Calculated properties

hydroxylated (101) face of α-cristobalite SiO<sub>2</sub> with 4.9 OH nm⁻² present as single silanols, band of the antisymmetric Mo-Cl stretch of Cl bonded to Mo (one mode per cell) at the reacting site before the step O-MoCl4* + H2S → O-MoCl3(SH)* + HCl (earlier: MoCl5 binds at O-H and loses Cl as HCl), 1.6 nm² per periodic cell; rev-vdW-DF2; d<sub>avg</sub> of the bonds involved in the stretching mode 2.253 Å